Relaxed structures from a DFT study of a Si dangling bond (backed by three Si) near the interface of HfSiO4 on Si(001)

They can include metastable forms and reference structures, such as a clean host or a free molecule. Learned potentials proposed many of the starting structures, and made any amorphous part.

A reaction's end (ClH4Hf19O88Si123, net moment 1 μB), relaxed in r2SCAN:
235
Lattice="10.8885 0 0 0 10.8885 0 -1.2979 0.0441 32.6726" pbc="T T T"
O 9.237 1.454 0.131
O 1.197 3.962 0.054
O 3.583 6.837 0.053
Si 0.238 5.245 0.447
Si 4.815 5.793 0.427
Si 5.616 10.27 0.434
Si 8.092 2.521 0.622
Si 7.424 8.679 0.612
Si 10.341 0.37 0.676
Si 2.273 2.91 0.737
Si 2.541 7.945 0.712
Si 9.313 4.209 1.717
Si 6.467 1.265 1.755
Si 6.441 6.902 1.78
Si 3.829 9.557 1.837
Si 3.833 4.178 1.896
Si 9.18 9.598 1.872
Si 1.031 1.439 2.03
Si 1.092 6.752 2.048
Si 5.182 2.716 3.142
Si 7.878 5.52 3.076
Si 2.458 0.027 3.217
Si 10.551 8.204 3.21
Si 7.845 0.057 3.268
Si 10.569 2.875 3.274
Si 5.114 8.183 3.266
Si 2.495 5.46 3.375
Si 6.553 4.122 4.487
Si 3.795 1.418 4.565
Si 9.212 1.459 4.59
Si 9.18 6.851 4.553
Si 1.07 9.559 4.559
Si 6.487 9.567 4.607
Si 1.067 4.134 4.671
Si 3.81 6.863 4.684
Si 5.135 0.06 5.948
Si 10.602 0.07 5.906
Si 7.867 2.806 5.944
Si 5.207 5.468 5.929
Si 10.565 5.525 5.948
Si 2.432 2.746 5.97
Si 2.413 8.233 5.977
Si 7.852 8.206 5.951
Si 1.062 1.396 7.326
Si 6.503 1.432 7.292
Si 3.809 4.136 7.285
Si 9.228 4.154 7.324
Si 6.519 6.842 7.334
Si 1.04 6.874 7.311
Si 3.777 9.599 7.332
Si 9.236 9.593 7.269
Si 7.87 0.058 8.631
Si 2.432 5.506 8.629
Si 2.42 0.058 8.704
Si -0.297 2.781 8.675
Si 5.157 2.793 8.656
Si 7.881 5.502 8.706
Si -0.308 8.244 8.654
Si 5.143 8.22 8.681
Si 3.806 1.449 10.019
Si 9.2 1.416 10.017
Si 6.498 4.14 10.049
Si 1.093 4.156 10.012
Si 3.76 6.858 10.03
Si 9.238 6.895 10.037
Si 1.047 9.569 10.042
Si 6.527 9.595 10.027
Si -0.333 0.047 11.363
Si 5.169 0.095 11.369
Si 2.475 2.821 11.382
Si 7.839 2.758 11.406
Si -0.264 5.533 11.359
Si 5.131 5.513 11.394
Si 2.407 8.213 11.41
Si 7.868 8.231 11.416
Si 1.077 1.42 12.629
Si 9.236 4.168 12.659
Si 3.807 9.617 12.691
Si 6.471 1.424 12.831
Si 3.823 4.162 12.815
Si 1.061 6.852 12.807
Si 6.474 6.872 12.762
Si 9.22 9.601 12.789
Si -0.257 2.797 13.931
Si 2.419 0.084 13.997
Si 7.838 5.451 14.048
Si 5.134 8.297 14.11
Si 7.834 0.043 14.176
Si 2.461 5.516 14.18
Si -0.327 8.216 14.153
Si 5.14 2.804 14.253
Si 9.28 1.5 15.31
Si 1.053 4.076 15.399
Si 9.08 6.881 15.424
Si 1.132 9.61 15.406
Si 3.641 1.421 15.505
Si 3.831 6.925 15.521
Si 6.583 4.147 15.6
Si 6.486 9.578 15.61
Si -0.5 5.341 16.549
Si -0.157 0.238 16.604
Si 5.674 6.041 16.621
Si 8.337 3.021 16.831
Si 7.347 7.73 16.843
Si 2.713 8.552 16.816
Si 4.87 10.818 16.808
Si 1.99 2.479 16.887
O 9.409 4.21 17.227
O 0.864 1.315 17.405
O 3.841 9.652 17.519
H 9.939 10.376 17.61
O 0.327 6.195 17.655
O 5.348 0.829 18.107
O 8.212 2.146 18.19
O 2.074 8.211 18.295
O 2.38 2.985 18.38
O 7.713 7.957 18.416
Cl 6.869 5.298 18.974
Hf 0.589 7.132 19.313
O 3.139 0.607 19.616
Si 4.771 0.968 19.604
O -0.315 0.317 19.833
O 9.912 8.449 19.814
Hf 8.892 1.534 19.946
Hf 1.538 2.032 19.95
Hf 3.191 9.364 19.894
H 7.674 4.055 20.001
O 9.812 5.795 19.995
O 4.128 7.678 20.106
O -0.148 3.156 20.154
Hf 8.142 7.18 20.223
O 7.533 0.261 20.26
O 5.079 2.401 20.266
O 4.259 4.985 20.273
O 1.911 6.196 20.356
O 1.271 9.124 20.391
O 5.193 10.49 20.444
Si -0.239 9.721 20.549
O 8.344 3.565 20.574
Si 9.811 4.349 20.758
Si 3.482 6.321 20.764
Si 4.208 3.569 21.038
O 2.671 3.095 21.104
O 7.546 8.872 21.214
Si 6.601 10.263 21.413
O 7.009 6.17 21.742
O 1.362 0.884 21.875
O 9.297 1.612 22.062
O 3.173 9.728 22.055
O -0.662 9.84 22.097
O -0.872 4.662 22.325
O 3.604 6.536 22.341
O 9.265 7.267 22.302
O 4.868 3.844 22.525
O 6.9 0.506 22.596
O 5.728 9.191 22.589
Si 2.651 0.254 22.712
O 3.808 1.324 22.922
Si 7.986 1.611 23.094
Hf 7.345 7.929 23.144
Si 9.656 5.989 23.224
Hf -0.192 0.343 23.323
O 7.304 3.05 23.348
Hf 4.132 8.155 23.346
Hf 6.531 5.006 23.376
O 5.73 6.939 23.94
O 2.079 7.975 24.033
O 8.266 5.808 24.076
O 1.835 10.866 24.101
Hf 4.541 2.644 24.216
O 0.041 6.175 24.176
O 8.885 0.945 24.317
O 7.875 9.077 24.611
Si 1.338 6.797 24.886
O 5.651 1.255 25.012
O -0.242 9.993 24.965
O 5.589 4.335 25.191
O 2.436 5.638 25.209
O 3.972 9.199 25.169
O 2.975 3.079 25.339
Hf 1.742 9.406 25.738
Hf 8.837 10.267 25.78
Si 2.507 4.366 26.21
O 0.959 7.651 26.209
Si 5.899 1.06 26.576
Si 4.521 9.242 26.697
O 7.438 0.641 26.894
O -1.069 1.157 26.926
O 1.043 4.272 26.928
O 5.646 8.139 27.069
O 5.052 10.701 27.103
Hf 5.689 4.389 27.235
O 1.201 10.621 27.215
O 5.624 2.456 27.305
O 3.566 4.583 27.45
O 8.958 9.126 27.389
O 3.146 9.073 27.52
O 7.608 4.705 27.732
Si 0.195 0.768 27.801
O 1.114 2.01 28.384
Si 5.786 7.632 28.63
Hf 8.394 1.087 28.655
O 5.165 6.128 28.651
Hf 0.583 4.089 28.776
O 9.555 3.199 28.872
Si 8.457 8.871 28.896
Si 8.634 4.592 28.979
O 7.369 7.659 29.01
O 3.516 0.837 29.05
O -0.936 5.603 29.053
O -0.606 0.293 29.165
O 7.827 10.255 29.44
O 5.239 3.792 29.53
Si 2.29 1.689 29.569
O 1.608 5.712 29.634
O 4.892 8.556 29.587
Hf 3.66 5.034 29.702
Hf 3.337 9.772 29.662
O 7.166 2.062 29.774
O -1.099 8.504 29.811
O 2.39 3.3 29.889
O 1.602 8.774 29.92
O 7.712 4.541 30.322
Si 6.538 3.388 30.418
Hf 0.169 7.019 30.391
O 1.554 0.672 30.605
Hf 0.175 10.103 30.732
O 3.964 5.388 31.586
O 3.838 10.273 31.553
O -0.968 6.114 31.712
O 6.093 3.192 31.95
H 6.552 8.323 31.915
O 0.385 8.436 32.05
O -1.063 10.806 32.03
H 1.684 2.251 32.321

A reaction's end (ClH4Hf19O88Si123, net moment 1 μB), relaxed in r2SCAN:
235
Lattice="10.8885 0 0 0 10.8885 0 -1.2979 0.0441 32.6726" pbc="T T T"
O 1.238 3.948 0.042
O 9.266 1.446 0.125
O 3.619 6.833 0.063
Si 0.271 5.223 0.445
Si 4.847 5.783 0.419
Si 5.645 10.253 0.421
Si 8.12 2.511 0.621
Si 7.458 8.663 0.595
Si 10.364 0.362 0.683
Si 2.311 2.893 0.725
Si 2.566 7.933 0.706
Si 6.506 1.24 1.749
Si 9.355 4.186 1.718
Si 6.484 6.883 1.766
Si 3.866 9.536 1.832
Si 3.875 4.158 1.884
Si 9.212 9.577 1.865
Si 1.071 1.424 2.024
Si 1.132 6.728 2.045
Si 5.226 2.696 3.128
Si 7.924 5.503 3.066
Si 2.502 0.011 3.208
Si 10.592 8.184 3.199
Si 7.885 0.034 3.263
Si 10.614 2.856 3.273
Si 5.159 8.16 3.256
Si 2.541 5.436 3.368
Si 6.605 4.094 4.471
Si 9.231 6.828 4.543
Si 1.12 9.533 4.545
Si 3.847 1.395 4.554
Si 9.263 1.43 4.582
Si 6.535 9.539 4.601
Si 1.119 4.109 4.667
Si 3.864 6.833 4.676
Si -0.231 0.04 5.895
Si 5.187 0.036 5.939
Si 7.921 2.78 5.93
Si 5.266 5.434 5.918
Si 10.62 5.502 5.939
Si 7.908 8.179 5.941
Si 2.491 2.72 5.96
Si 2.467 8.207 5.963
Si 1.128 1.36 7.309
Si 6.566 1.402 7.278
Si 3.874 4.1 7.277
Si 9.288 4.123 7.309
Si 1.101 6.846 7.3
Si 6.583 6.803 7.319
Si 3.836 9.568 7.319
Si 9.3 9.558 7.259
Si 7.937 0.028 8.613
Si -0.223 2.752 8.648
Si 2.504 5.481 8.612
Si 2.481 0.021 8.697
Si 5.22 2.752 8.65
Si 7.948 5.469 8.697
Si -0.242 8.213 8.651
Si 5.209 8.183 8.655
Si 3.876 1.397 10.015
Si 9.288 1.379 9.985
Si 1.174 4.119 9.983
Si 6.562 4.107 10.035
Si 3.832 6.835 10.018
Si 9.314 6.854 10.033
Si 1.117 9.531 10.046
Si 6.599 9.547 9.995
Si -0.159 5.499 11.34
Si -0.257 0.018 11.358
Si 5.237 0.014 11.35
Si 7.928 2.718 11.358
Si 2.546 2.787 11.36
Si 5.197 5.489 11.38
Si 2.488 8.182 11.421
Si 7.944 8.204 11.396
Si 1.167 1.384 12.622
Si 9.337 4.12 12.605
Si 6.577 1.346 12.745
Si 6.548 6.852 12.741
Si 3.885 9.569 12.737
Si 3.889 4.129 12.79
Si 1.165 6.802 12.818
Si 9.298 9.562 12.778
Si -0.188 2.749 13.91
Si 2.517 0.1 14.032
Si 7.97 5.438 13.959
Si 5.26 2.733 14.109
Si -0.217 8.199 14.132
Si 2.553 5.457 14.228
Si 5.206 8.228 14.163
Si 7.895 10.88 14.16
Si 9.352 1.441 15.277
Si 1.088 4.025 15.4
Si 6.711 4.072 15.41
Si 9.187 6.857 15.379
Si 1.222 9.598 15.408
Si 3.775 1.534 15.58
Si 3.913 6.845 15.635
Si 6.54 9.562 15.641
H 4.014 2.844 16.466
Si -0.143 0.162 16.617
Si -0.459 5.307 16.568
Si 5.86 5.89 16.589
Si 8.382 2.975 16.756
Si 7.439 7.669 16.798
Si 1.92 2.425 16.94
Si 2.766 8.532 16.856
Si 4.916 10.829 16.858
O 9.391 4.206 17.208
O 0.805 1.264 17.461
O 3.878 9.65 17.524
H 9.946 10.262 17.589
O 0.344 6.172 17.678
O 8.181 2.07 18.071
O 5.339 0.829 18.172
O 2.07 8.22 18.31
O 2.287 2.969 18.414
O 7.68 7.716 18.413
Cl 6.074 5.126 18.509
Hf 0.503 7.208 19.306
O 3.066 0.632 19.616
Si 4.693 1.006 19.638
O 9.837 8.566 19.793
O -0.42 0.453 19.86
O 9.704 5.889 19.95
Hf 8.737 1.738 19.954
Hf 1.386 2.046 19.987
Hf 3.13 9.418 19.953
O -0.222 3.253 20.11
O 4.033 7.711 20.224
O 7.399 0.409 20.301
O 4.955 2.452 20.282
O 4.066 5.021 20.346
Hf 8.133 7.286 20.306
O 1.187 9.252 20.334
O 1.763 6.318 20.445
O 8.23 3.643 20.463
Si -0.322 9.847 20.535
O 5.101 10.535 20.502
Si 9.628 4.4 20.686
Si 3.337 6.366 20.855
Si 4.067 3.586 21.074
O 2.542 3.096 21.154
O 7.504 8.982 21.238
Si 6.537 10.359 21.444
O 6.946 6.226 21.634
O 1.293 0.91 21.907
O 9.253 1.655 22.11
O 3.083 9.758 22.091
O -0.717 9.894 22.096
O 9.911 4.745 22.254
O 9.203 7.352 22.295
O 3.479 6.535 22.434
O 4.786 3.871 22.534
O 5.665 9.236 22.611
O 6.845 0.549 22.665
Si 2.582 0.296 22.75
O 3.757 1.347 22.947
Si 7.941 1.661 23.126
Si 9.591 6.04 23.182
Hf 7.278 7.995 23.17
Hf -0.264 0.389 23.336
Hf 6.469 5.038 23.304
Hf 4.061 8.19 23.347
O 7.241 3.098 23.36
O 5.673 6.958 23.895
O 8.18 5.887 24.014
O 2.001 8.019 24.048
O 1.774 10.912 24.141
Hf 4.52 2.669 24.227
O -0.036 6.212 24.157
O 8.825 0.995 24.363
O 7.794 9.117 24.647
Si 1.261 6.824 24.882
O 5.627 1.278 25.025
O -0.306 10.018 24.976
O 5.568 4.381 25.17
O 2.358 5.665 25.208
O 3.924 9.206 25.171
O 2.954 3.114 25.344
Hf 1.679 9.422 25.746
Hf 8.786 10.309 25.799
Si 2.47 4.398 26.209
O 0.884 7.669 26.214
Si 5.855 1.087 26.591
Si 4.483 9.255 26.695
O 7.392 0.677 26.934
O 1.016 4.278 26.942
O 9.783 1.17 26.954
O 5.614 8.153 27.062
O 5.015 10.714 27.097
Hf 5.666 4.42 27.206
O 1.152 10.613 27.248
O 5.56 2.49 27.299
O 3.541 4.627 27.439
O 8.926 9.169 27.41
O 3.113 9.083 27.525
O 7.587 4.709 27.723
Si 0.158 0.776 27.825
O 1.092 2.014 28.391
O 5.157 6.136 28.643
Si 5.765 7.644 28.622
Hf 8.364 1.095 28.686
Hf 0.558 4.091 28.787
O 9.528 3.208 28.887
Si 8.432 8.889 28.914
O 3.512 0.849 29.039
Si 8.608 4.603 28.975
O -0.96 5.613 29.05
O 7.347 7.673 29.005
O -0.634 0.312 29.197
O 5.211 3.8 29.545
O 7.8 10.264 29.481
Si 2.283 1.694 29.56
O 1.586 5.713 29.641
O 4.869 8.562 29.583
Hf 3.646 5.044 29.69
Hf 3.319 9.784 29.657
O 7.133 2.078 29.788
O -1.118 8.51 29.819
O 2.375 3.305 29.884
O 1.592 8.766 29.916
O 7.684 4.563 30.317
Si 6.514 3.408 30.427
Hf 0.151 7.017 30.384
O 1.563 0.655 30.589
Hf 0.175 10.094 30.727
O 3.849 10.275 31.548
O 3.977 5.389 31.573
O -0.964 6.098 31.714
H 6.593 8.305 31.901
O 6.104 3.205 31.97
O -1.037 10.79 32.046
O 0.398 8.418 32.051
H 1.72 2.23 32.311

A reaction's end (ClH4Hf19O88Si123, net moment 1 μB), relaxed in r2SCAN under constraints:
235
Lattice="10.8885 0 0 0 10.8885 0 -1.2979 0.0441 32.6726" pbc="T T T"
O 1.207 3.964 0.05
O 9.239 1.451 0.133
O 3.589 6.833 0.06
Si 5.619 10.262 0.43
Si 0.235 5.235 0.459
Si 4.815 5.788 0.45
Si 8.089 2.509 0.633
Si 7.43 8.675 0.61
Si 10.34 0.366 0.681
Si 2.279 2.91 0.738
Si 2.543 7.937 0.72
Si 9.314 4.2 1.721
Si 6.469 1.253 1.763
Si 6.45 6.9 1.783
Si 3.834 9.553 1.836
Si 3.836 4.172 1.909
Si 9.184 9.592 1.875
Si 1.038 1.436 2.027
Si 1.097 6.743 2.055
Si 5.192 2.713 3.147
Si 7.889 5.52 3.079
Si 2.468 0.028 3.216
Si 10.56 8.203 3.212
Si 7.854 0.051 3.273
Si 10.578 2.871 3.274
Si 5.123 8.182 3.266
Si 2.503 5.457 3.384
Si 6.565 4.121 4.489
Si 3.806 1.416 4.567
Si 9.224 1.456 4.59
Si 9.193 6.85 4.554
Si 1.083 9.558 4.558
Si 6.497 9.564 4.61
Si 1.075 4.13 4.674
Si 3.824 6.863 4.686
Si 5.15 0.061 5.949
Si 10.618 0.071 5.905
Si 7.884 2.807 5.943
Si 5.224 5.47 5.929
Si 10.58 5.526 5.948
Si 7.867 8.207 5.95
Si 2.447 2.747 5.97
Si 2.429 8.236 5.976
Si 1.079 1.397 7.325
Si 6.522 1.434 7.288
Si 3.827 4.137 7.281
Si 9.245 4.155 7.322
Si 6.537 6.844 7.333
Si 1.058 6.875 7.307
Si 3.795 9.6 7.332
Si 9.253 9.593 7.265
Si 7.891 0.062 8.627
Si 2.453 5.51 8.624
Si -0.287 8.248 8.649
Si 2.441 0.063 8.702
Si -0.275 2.786 8.672
Si 5.18 2.798 8.65
Si 7.902 5.507 8.702
Si 5.165 8.226 8.678
Si 9.223 1.419 10.01
Si 3.833 1.454 10.012
Si 6.521 4.147 10.043
Si 1.118 4.159 10.009
Si 3.785 6.862 10.023
Si 9.264 6.899 10.032
Si 1.07 9.572 10.035
Si 6.551 9.602 10.024
Si -0.304 0.056 11.354
Si 5.196 0.106 11.366
Si 2.507 2.828 11.375
Si 7.866 2.768 11.394
Si -0.233 5.542 11.354
Si 5.155 5.52 11.388
Si 2.436 8.22 11.4
Si 7.897 8.238 11.406
Si 1.113 1.424 12.619
Si 9.268 4.172 12.647
Si 6.502 6.882 12.75
Si 3.832 9.624 12.684
Si 6.498 1.444 12.822
Si 3.851 4.171 12.813
Si 1.1 6.859 12.8
Si 9.251 9.609 12.776
Si -0.212 2.809 13.915
Si 2.45 0.09 13.996
Si 7.864 5.454 14.027
Si -0.282 8.23 14.135
Si 5.162 8.306 14.097
Si 7.871 0.067 14.15
Si 2.502 5.532 14.183
Si 5.173 2.823 14.255
Si 9.326 1.51 15.283
Si 1.09 4.086 15.394
Si 9.123 6.886 15.377
Si 1.168 9.616 15.411
Si 3.672 1.433 15.5
Si 3.899 6.92 15.527
Si 6.617 4.173 15.602
Si 6.51 9.617 15.572
Si -0.476 5.347 16.529
Si -0.127 0.249 16.602
Si 5.745 6.062 16.683
Si 8.373 3.022 16.799
Si 7.402 7.778 16.759
Si 2.764 8.544 16.804
Si 4.9 10.837 16.809
Si 2.023 2.489 16.888
O 9.436 4.218 17.213
O 0.896 1.327 17.396
O 3.881 9.657 17.521
O 0.349 6.23 17.619
H 9.969 10.393 17.611
O 5.359 0.846 18.116
O 8.242 2.089 18.11
O 7.822 8.073 18.314
O 2.147 8.182 18.29
O 2.416 2.984 18.384
Cl 6.926 5.421 18.91
Hf 0.62 7.134 19.288
O 3.15 0.608 19.627
Si 4.777 0.978 19.611
O -0.291 0.394 19.839
O 9.957 8.501 19.764
Hf 8.858 1.67 19.945
Hf 1.523 2.051 19.945
Hf 3.226 9.365 19.863
O 9.835 5.841 19.951
O -0.102 3.215 20.096
Hf 8.228 7.276 20.078
O 4.149 7.67 20.17
O 7.536 0.315 20.282
O 5.089 2.397 20.3
O 1.933 6.164 20.322
O 1.3 9.167 20.338
O 4.351 5.008 20.376
O 5.199 10.49 20.443
O 8.366 3.541 20.542
Si -0.203 9.787 20.508
Si 9.742 4.348 20.685
Si 3.47 6.316 20.797
O 2.684 3.114 21.116
Si 4.226 3.552 21.083
H 6.167 5.838 21.064
O 7.502 8.856 21.163
Si 6.621 10.291 21.39
O 6.898 6.075 21.665
O 1.362 0.884 21.886
O 9.341 1.573 22.117
O 3.171 9.707 22.057
O -0.628 9.814 22.066
O 9.161 7.248 22.22
O -0.855 4.698 22.253
O 3.546 6.522 22.378
O 6.908 0.49 22.624
O 4.882 3.81 22.59
O 5.726 9.181 22.593
Si 2.636 0.228 22.707
O 3.797 1.299 22.919
Si 8.016 1.579 23.115
Si 9.642 5.995 23.139
Hf 7.311 7.924 23.128
Hf -0.198 0.317 23.31
Hf 4.113 8.155 23.34
O 7.347 3.019 23.43
Hf 6.519 4.895 23.549
O 5.719 6.898 23.915
O 8.239 5.818 23.994
O 2.068 7.972 24.046
O -0.012 6.242 24.127
O 1.837 10.842 24.107
Hf 4.461 2.583 24.248
O 8.881 0.899 24.349
O 7.874 9.041 24.586
Si 1.299 6.795 24.873
O 5.58 1.215 25.049
O -0.246 9.96 24.972
O 2.364 5.605 25.198
O 3.978 9.169 25.176
O 5.571 4.282 25.253
O 2.919 3.057 25.375
Hf 1.728 9.387 25.743
Hf 8.834 10.23 25.778
Si 2.457 4.36 26.23
O 0.93 7.634 26.208
Si 5.874 1.012 26.605
Si 4.509 9.189 26.709
O 7.426 0.62 26.891
O 9.804 1.126 26.935
O 1 4.267 26.957
O 5.619 8.068 27.079
O 5.066 10.632 27.144
O 1.197 10.61 27.223
O 5.587 2.402 27.34
Hf 5.65 4.334 27.323
O 8.931 9.09 27.393
O 3.529 4.584 27.46
O 3.127 9.037 27.521
Si 0.182 0.747 27.809
O 7.578 4.673 27.756
O 1.093 1.994 28.397
Hf 8.378 1.06 28.658
O 5.146 6.093 28.7
Si 5.768 7.596 28.65
Hf 0.557 4.067 28.805
O 9.532 3.173 28.889
Si 8.439 8.845 28.904
O 3.497 0.822 29.044
Si 8.612 4.566 29.001
O 7.352 7.63 29.025
O -0.961 5.578 29.074
O -0.621 0.269 29.172
O 7.808 10.231 29.443
O 5.214 3.761 29.539
Si 2.275 1.67 29.575
O 4.876 8.534 29.593
Hf 3.625 5.02 29.739
O 1.587 5.692 29.662
Hf 3.327 9.757 29.665
O 7.146 2.039 29.776
O -1.114 8.486 29.819
O 2.374 3.28 29.903
O 1.594 8.761 29.927
O 7.687 4.515 30.341
Si 6.517 3.357 30.433
Hf 0.149 7.007 30.41
O 1.544 0.656 30.614
Hf 0.166 10.088 30.74
O 3.84 10.267 31.548
O 3.958 5.365 31.609
O -0.992 6.109 31.725
H 6.562 8.317 31.914
O 6.071 3.165 31.961
O -1.071 10.795 32.033
O 0.378 8.42 32.057
H 1.695 2.256 32.321

A reaction's end (ClH4Hf19O88Si123, net moment 1 μB), relaxed in r2SCAN:
235
Lattice="10.8885 0 0 0 10.8885 0 -1.2979 0.0441 32.6726" pbc="T T T"
O 9.256 1.429 0.133
O 1.229 3.935 0.051
O 3.61 6.818 0.071
Si 4.84 5.77 0.429
Si 5.638 10.24 0.429
Si 0.264 5.212 0.451
Si 8.113 2.497 0.628
Si 7.45 8.649 0.605
Si 10.357 0.347 0.688
Si 2.302 2.879 0.734
Si 2.559 7.92 0.714
Si 9.347 4.172 1.724
Si 6.497 1.227 1.757
Si 6.475 6.869 1.776
Si 3.859 9.523 1.841
Si 3.865 4.144 1.893
Si 9.204 9.563 1.872
Si 1.062 1.409 2.032
Si 1.123 6.715 2.052
Si 5.215 2.68 3.138
Si 7.913 5.487 3.074
Si 10.582 8.168 3.208
Si 2.491 10.883 3.216
Si 7.876 0.018 3.271
Si 10.604 2.84 3.28
Si 5.149 8.145 3.265
Si 2.53 5.422 3.376
Si 6.594 4.079 4.481
Si 3.834 1.378 4.563
Si 9.252 1.415 4.589
Si 9.22 6.811 4.551
Si 1.11 9.517 4.553
Si 6.525 9.523 4.609
Si 1.108 4.093 4.675
Si 3.854 6.818 4.685
Si 5.175 0.018 5.947
Si 10.646 0.023 5.903
Si 7.909 2.763 5.939
Si 5.254 5.419 5.927
Si 10.607 5.484 5.947
Si 7.896 8.161 5.949
Si 2.476 2.702 5.969
Si 2.456 8.191 5.971
Si 1.111 1.344 7.322
Si 6.553 1.385 7.286
Si 3.864 4.08 7.283
Si 9.274 4.106 7.318
Si 1.089 6.827 7.307
Si 6.571 6.789 7.33
Si 9.288 9.54 7.265
Si 3.823 9.551 7.329
Si 2.49 5.457 8.616
Si 7.922 10.895 8.619
Si -0.246 2.731 8.663
Si 5.209 2.734 8.66
Si 7.934 5.451 8.707
Si -0.254 8.195 8.655
Si 5.195 8.167 8.668
Si 2.469 10.894 8.706
Si 3.866 1.379 10.028
Si 9.258 1.358 10.001
Si 1.16 4.097 9.99
Si 6.55 4.087 10.048
Si 3.819 6.805 10.02
Si 9.302 6.837 10.038
Si 1.105 9.514 10.048
Si 6.585 9.536 10.009
Si -0.176 5.476 11.342
Si 7.895 2.691 11.386
Si 2.533 2.767 11.371
Si 5.181 5.462 11.393
Si 2.476 8.153 11.411
Si 7.93 8.185 11.402
Si -0.274 10.889 11.36
Si 5.228 10.894 11.374
Si 1.153 1.361 12.625
Si 9.33 4.087 12.606
Si 6.537 6.827 12.745
Si 3.877 9.525 12.727
Si 6.532 1.346 12.809
Si 3.867 4.111 12.812
Si 1.152 6.784 12.808
Si 9.279 9.551 12.779
Si -0.179 2.739 13.923
Si 7.95 5.396 13.948
Si 2.495 0.03 14.005
Si -0.235 8.171 14.114
Si 5.185 2.722 14.203
Si 2.534 5.455 14.228
Si 5.207 8.209 14.171
Si 7.894 10.875 14.176
Si 9.365 1.43 15.289
Si 9.184 6.814 15.342
Si 1.094 4.021 15.422
Si 6.702 4.053 15.435
Si 1.21 9.542 15.396
Si 3.7 1.379 15.518
Si 3.912 6.826 15.642
Si 6.552 9.543 15.646
Si -0.093 0.159 16.599
Si -0.463 5.298 16.568
Si 5.874 5.892 16.596
Si 8.389 2.961 16.765
Si 7.479 7.653 16.761
Si 2.026 2.432 16.911
Si 2.759 8.503 16.865
Si 4.909 10.785 16.85
O 9.386 4.2 17.214
O 0.921 1.242 17.379
O 3.877 9.615 17.543
H 10.018 10.293 17.613
O 0.324 6.185 17.673
O 5.318 0.829 18.142
O 8.187 2.057 18.079
O 2.053 8.212 18.315
O 2.337 2.974 18.404
O 7.816 7.702 18.351
Cl 6.108 5.131 18.521
Hf 0.484 7.201 19.312
O 3.076 0.629 19.618
Si 4.705 1.002 19.625
O 9.843 8.578 19.801
O -0.394 0.464 19.853
H 5.997 7.399 19.899
Hf 3.126 9.421 19.947
Hf 8.755 1.736 19.96
Hf 1.416 2.067 19.98
O 9.704 5.89 19.956
O -0.202 3.262 20.111
O 4.016 7.696 20.203
O 7.412 0.41 20.302
O 4.972 2.447 20.272
O 4.083 5.021 20.349
Hf 8.119 7.301 20.294
O 1.195 9.252 20.342
O 1.756 6.3 20.442
O 8.244 3.637 20.462
Si -0.31 9.857 20.535
O 5.118 10.53 20.487
Si 9.637 4.403 20.69
Si 3.325 6.353 20.856
Si 4.095 3.584 21.076
O 2.566 3.102 21.157
O 7.539 8.999 21.26
Si 6.55 10.361 21.446
O 6.979 6.2 21.672
O 1.309 0.919 21.904
O 9.264 1.656 22.114
O 3.097 9.759 22.085
O -0.703 9.906 22.097
O 9.913 4.742 22.26
O 9.21 7.353 22.306
O 3.481 6.542 22.428
O 4.809 3.867 22.537
O 5.675 9.231 22.602
Si 2.595 0.297 22.745
O 6.85 0.554 22.666
O 3.77 1.347 22.945
Si 7.953 1.659 23.13
Si 9.601 6.04 23.189
Hf 7.294 7.992 23.177
Hf -0.249 0.397 23.339
Hf 6.492 5.033 23.329
O 7.258 3.095 23.375
Hf 4.076 8.189 23.354
O 5.681 6.959 23.902
O 8.201 5.887 24.041
O -0.014 6.206 24.15
O 2.017 8.018 24.055
O 1.787 10.911 24.136
Hf 4.526 2.668 24.231
O 8.836 0.991 24.365
O 7.798 9.118 24.655
Si 1.273 6.823 24.885
O 5.626 1.275 25.034
O -0.293 10.021 24.977
O 5.573 4.374 25.185
O 2.37 5.668 25.221
O 3.936 9.21 25.175
O 2.957 3.113 25.345
Hf 1.687 9.424 25.745
Hf 8.798 10.307 25.803
Si 2.475 4.394 26.216
O 0.887 7.672 26.213
Si 5.862 1.081 26.598
Si 4.49 9.251 26.701
O 7.4 0.672 26.935
O 1.02 4.274 26.947
O 9.79 1.167 26.959
O 5.617 8.146 27.068
O 5.025 10.708 27.109
Hf 5.67 4.411 27.219
O 5.568 2.482 27.312
O 1.161 10.612 27.251
O 8.933 9.165 27.414
O 3.543 4.616 27.45
O 3.119 9.079 27.529
O 7.591 4.702 27.735
Si 0.165 0.771 27.83
O 1.096 2.009 28.399
Si 5.769 7.638 28.627
Hf 8.369 1.088 28.689
O 5.159 6.13 28.651
Hf 0.562 4.085 28.792
O 9.533 3.2 28.895
Si 8.437 8.883 28.916
Si 8.611 4.594 28.985
O 7.352 7.667 29.008
O 3.513 0.842 29.05
O -0.957 5.606 29.059
O -0.629 0.304 29.2
O 7.804 10.257 29.483
Si 2.284 1.688 29.57
O 5.215 3.794 29.553
O 1.589 5.707 29.648
O 4.874 8.556 29.589
Hf 3.648 5.037 29.698
Hf 3.321 9.775 29.661
O 7.138 2.07 29.793
O -1.115 8.502 29.824
O 2.378 3.299 29.895
O 1.594 8.76 29.922
O 7.688 4.553 30.329
Si 6.517 3.398 30.435
Hf 0.151 7.009 30.391
O 1.561 0.651 30.599
Hf 0.176 10.087 30.733
O 3.975 5.378 31.583
O 3.845 10.263 31.556
O -0.965 6.088 31.722
H 6.583 8.29 31.91
O 6.101 3.191 31.975
O -1.043 10.778 32.05
O 0.396 8.41 32.057
H 1.712 2.217 32.321
